Computed values

| Compound | Theory | Minimum adsorbate–surface Al–Ni distance [Å] | Shortest bond from adsorbate Al to surface Al [Å] | Minimum adsorbate–surface C–Ni distance [Å] | Minimum adsorbate–surface C–Al distance [Å] | Longest Al-C bond length in the adsorbate [Å] | Length of the longest C-C bond within the adsorbed species [Å] |
|---|---|---|---|---|---|---|---|
| Al(EtCp)(CH3)2 adsorbed on Al/Ni-terminated NiAl(110) | rev-vdW-DF2 | 2.52 | 2.76 | 2.08 | 2.16 | 2.46 | 1.52 |